Crystal & System & Functional & Energy of mixing from GaS and InS as such sheets [meV/atom] \\
\hline
ordered In0.75Ga0.25S & free-standing 2D crystal & DFT (PBE) & 13.78 \\